Computed values

According to DFT (PBEsol), ZrPtGe (space group P21/m) has a mean distance from the Zr site to its 12 nearest neighbours of 2.905 Å.